Formula & System & Functional & Remark & Result \\
\hline
clean Si(001)-2×1 & band of the symmetric Si-H stretch of SiH3 bonded to Ge (one mode per cell) at the reacting site after the step SiH4(g) → SiH3* + H* (at neighbouring atoms of two dimers in one row (bare Si and bare Ge)), 2.4 nm² cell & r2SCAN+rVV10 & the product may have lower forms & mean length of the stretching bonds 1.483 Å; Cartesian force constant between the bond's two atoms (along the bond) 16.9 eV/Å² \\
amorphous SiO$_2$ surface model (OH coverage = 4.1 nm⁻²) & band of the O-H stretch of hydrogen-bonded OH bonded to Si (one mode per cell) at the reacting site after the step O-H* + O-SiCl3* → (O)2SiCl2* + HCl (earlier: SiCl4 binds at O-H and loses Cl as HCl), simulation cell of 1.5 nm² & PBEsol & one small patch, and a learned potential made the glass; the product may have lower forms & mean length of the stretching bonds 0.983 Å \\